monoclinic PdAg₂P₂O₇ (C2/c), point defect N_O (site 2 of 4), 1 in every 14 substituted | revPBE (remark: doubtful: it includes the strain energy of another functional's geometry) | substitution energy: 3.58 eV
rhombohedral carborundum (R3̄m) | r2SCAN | formation energy: 0.03 eV/atom [lab value: SiC (β, cubic, F-43m): formation enthalpy -65.3 kJ/mol, or -0.338 eV/atom (298 K)]